DFT results

crystal	symmetry	theory	E_form [eV/atom]
Fe2Co3Pd	P4mm	r2SCAN+rVV10	0.0